Calculated properties

gas-phase reaction InI3 + H2O → InI2(OH) + HI
functional: transition-state theory on r2SCAN-D4//ωB97M-V
remark: not checked against measurements; the saddle lies below the separated products; the barrier from the reactants' complex may be much higher
log10 of the rate per molecule in s⁻¹ at a co-reactant partial pressure of 100 Pa and 200 °C: -4.6
log10 of the rate per molecule in s⁻¹ at a co-reactant partial pressure of 100 Pa and 300 °C: -3.1
log10 of the rate per molecule in s⁻¹ at a co-reactant partial pressure of 100 Pa and 400 °C: -2.1

Se adsorbed on free-standing single-layer InSe
functional: r2SCAN+rVV10 + spin-orbit coupling
remark: the same atoms are lower as another defect; such values missed their lab check
(+2/+1) charge transition level above the VBM: -0.85 eV
(+2/+1) charge transition level below the CBM: 2.89 eV
absolute (+2/+1) transition level (vacuum level = 0): -7.09 eV
(+1/0) charge transition level above the VBM: -0.01 eV
(+1/0) charge transition level below the CBM: 2.06 eV
absolute (+1/0) transition level (vacuum level = 0): -6.25 eV

vacuum-separated HfO<sub>2</sub> (011) slab containing 8 cation planes and constructed from the non-centrosymmetric orthorhombic structure (space group Pca2_1), polar along c, both faces bare and identified by their as-cleaved polarity
functional: HSE06 on r2SCAN+rVV10 geometries
remark: not checked against measurements; the film left that phase as it relaxed, and what it became depends on the search; the k-mesh can miss a band edge
ionisation potential at the positive polar surface: 6.85 eV
ionization potential of the negatively polarized surface: 6.85 eV
E<sub>ea</sub> (positively polarised face): 1.38 eV
electron affinity χ of the negatively poled surface: 1.38 eV
theoretical E<sub>gap</sub> (counting any surface states): 5.47 eV

aqueous [BOF(OH)2]²⁻, tetrahedral, singlet
functional: B3LYP-D4/C-PCM with 12 explicit outer waters
average first-shell B–F distance: 1.501 angstrom
B–oxo bond length (avg.): 1.410 angstrom
average boron–hydroxide bond distance: 1.489 angstrom
number of hydrogen bonds accepted from the solute by outer-shell water molecules: 0.00
number of hydrogen bonds donated to the solute by outer-shell water molecules: 7

gaseous Rh(CH2CHCHCH2)(NH2NH)
functional: ωB97X-D3(BJ)
electric dipole moment: 2.40 D

Si<sub>4</sub>O<sub>5</sub>N<sub>2</sub> glass, one HF molecule, guest stationary in the most stable position of one cell, its centre 2.47 Å from the nearest atom of the empty glass, nearest guest–host pair H–O at 1.61 Å
functional: r2SCAN+rVV10
remark: a learned potential made the glass; for the intact gas, which may also react with the glass
sum of the net Bader charges of the molecule's atoms: -0.05 e
bond length r of the molecule: 0.957 angstrom
largest single-atom displacement of the glass network: 0.05 angstrom
host strain energy: 0.07 eV

SiO2 on the polar faces of 4H-SiC (model 3), added F atom (bonded to 1 C at 1.43 Å; 0.7 Å into the amorphous SiO2 from the interface at the C face (000-1) of 4H-SiC) at a C dangling bond (backed by three Si) with added F (charge 0; at the interface at the C face (000-1) of 4H-SiC) in a stack
functional: HSE
remark: one small model of the interface
ground-state F partial charge from intrinsic atomic orbitals: -0.32 e

Pt(111)/a-Al<sub>2</sub>O<sub>3</sub>/Pt(111), Al atom (bonded to 4 O at 1.74 to 1.79 Å; 2.9 Å into the amorphous Al2O3 from the electrode's outer plane) in a stack
functional: r2SCAN ΔSCF
remark: atoms' shifts narrowly missed their lab check; one small model of the interface; the shift's zero is unsure by a few tenths of an eV; the frozen core made Al's shifts 12% off in test molecules
Al 2p binding energy shift relative to the average in amorphous Al<sub>2</sub>O<sub>3</sub> at 3 to 5.5 Å from the metal: -0.36 eV

amorphous sp² network of BN, one N2 molecule, guest stationary in the most stable position of one cell, its centre 2.8 Å from the nearest atom of the empty glass, nearest guest–host pair N–B at 2.72 Å
functional: r2SCAN+rVV10
remark: the glass is a bond-switching model; for the intact gas, which may also react with the glass
ω<sub>harm</sub> of the guest (highest mode, fixed host): 2470 cm-1
harmonic wavenumber ν̃ of the 2nd highest guest mode in a rigid glass matrix: 200 cm-1
3rd highest harmonic frequency of the guest (host atoms fixed): 170 cm-1
4th largest harmonic wavenumber of the guest species with the host immobilized: 120 cm-1
5th largest harmonic wavenumber of the guest species with the host immobilized: 100 cm-1
6th largest harmonic wavenumber of the guest species with the host immobilized: 40 cm-1

HfO<sub>2</sub> on (001)-oriented Si, Si atom (bonded to 1 H at 1.49 Å, 1 O at 1.64 Å and 2 Si at 2.32 to 2.33 Å; 0.6 Å into the Si from the interface) in a stack
functional: HSE06 ΔSCF
remark: atoms' shifts narrowly missed their lab check; one small model of the interface; the frozen core made Si's shifts 12% too large in test molecules
Si 2p core-electron binding energy shift (ΔCEBE), with the average inside the silicon set to zero: 0.86 eV

4H-silicon carbide, B–vacancy complex (B<sub>Si</sub>–V<sub>Si</sub>), hh configuration (hexagonal Si site + hexagonal Si site), total magnetic moment 3 μB for q = -2 and 2 μB for q = -3, metastable configuration for q = -3
functional: HSE
remark: the spin is unsure; the pair isn't bound at some charges; such energies were too low in their lab check
E<sub>em</sub>^vert (e⁻ capture, initial q = -2): 0.07 eV
optical ionization energy (vertical) for electron detrapping from charge -3: 0.76 eV
E<sub>em</sub>^vert (h⁺ capture, initial q = -3): 2.38 eV
vertical photoionization energy for hole emission from charge state -2: 3.07 eV

the gas-phase reaction Ru(C2H5)Cp(CO)2 + SiCl(OSiH3)3 → RuCpCl(CO)2 + Si(OSiH3)3(CH2CH3), second reactant: a molecular model of a chloride; surface modeled: silica
functional: ωB97X-D3(BJ)
molar entropy of the transition structure for elementary step 1 of 2 on the singlet PES relative to the separated reactants (298 K, 1 bar): -243.8 J/(mol K)
change in zero-point energy from the free reactants to the transition state of step 1 of 2 on the singlet surface: 3.4 kJ mol⁻¹

bare InP(110), F atom (bonded to In of the surface) of reacted F2 (split into F (on P) and F (on In)), coverage 0.68 per nm²
functional: HSE06 ΔSCF on r2SCAN+rVV10 geometries
remark: not checked against measurements; other products may be lower
F 1s CLS vs. F-bonded F in gas-phase F<sub>2</sub>: -9.47 eV

ABC-type thermal ALD of Rh on Rh(111) (A = Rh(EtCp)(cod), B = O<sub>2</sub>, C = NH<sub>3</sub>), doses: 10 Pa for 2 s then 100 Pa for 10 s then 100 Pa for 10 s, with 5 s purges, cod: 1,5-cyclooctadiene
functional: a mean-field microkinetic model on rev-vdW-DF2 (worse than guessing on published processes)
remark: this model missed its lab check; depends on steps whose barriers are unknown; the model has no sink for the precursor's carbon, so any that stays limits growth; the precursor may go on decomposing, so the real window may end far lower; the film may be impure
lowest deposition temperature within the ALD window, scanned from 50 to 400 °C: 200 °C

Ga<sub>2</sub>O<sub>3</sub> in the amorphous phase, Ga atom (bonded to 4 O and 1 H; to 4 O without the defect; 1.86 Å from the defect) at interstitial H (charge -1; as H on metal; nearest metals Ga at 1.5 Å, Ga at 1.9 Å, Ga at 2.9 Å, Ga at 3.2 Å and Ga at 3.3 Å)
functional: LAK on r2SCAN geometries
remark: such values missed their lab check; a learned potential made the glass; usually not the lowest form at this charge
⁷¹Ga C_Q: -30.7 MHz

the gas-phase dissociation PI → P + I
functional: PBE0-D3(BJ)//ωB97X-D3(BJ)
remark: not checked against measurements
BDE(0 K): 2.33 eV